rev-vdW-DF2 gives Bi substituting for Te (next to 3 Ti) in hexagonal tungsten titanium telluride (WTiTe4) [P-6m2, no. 187] (doped with 6.25% bismuth) (remark: doubtful: the average over energy may be far from the value at the Fermi level itself, and can even change the other way) a density of states within about 0.4 eV of the Fermi level of 0.507 states/eV per atom.
PBEsol predicts that orthorhombic cesium potassium palladium chloride (CsKPdCl4) [Imma, no. 74] has a mean distance from K to its 8 nearest neighbours of 3.299 Å.
MACE-MPA-0 (machine-learned potential) predicts that monoclinic ordered Al0.25Ga0.75P0.5As0.5 [Pm, no. 6] has a volume of 22 Å³ per atom.
PBEsol gives Ta3Fe [Fm-3m] (remark: doubtful) an energy of mixing from Ta and Fe in the Im-3m structure of -5.224 meV/atom.
PBE gives the (11-20) face of hexagonal hafnium tungsten nitride (HfWN2) [P-6m2, no. 187] (7.4 Å thick) a work function of 4.0 eV.
PBEsol gives the (001) face of monoclinic magnesium manganese boride (Mg2MnB6) [C2/m, no. 12] (12.3 Å thick) a surface energy of 2.0 J/m².
r2SCAN gives neutral Ta on the Mo site (site 1 of 2) in orthorhombic tantalum tungsten molybdenum sulfide (TaWMo2S8) [Pmm2, no. 25] (supercell of 24 atoms) a density of states within about 0.4 eV of the Fermi level of 0.285 states/eV per atom.
PBEsol gives trigonal Au3AgIn intermetallic [P3m1, no. 156] a density of states within about 0.2 eV of the Fermi level of 0.329 states/eV per atom.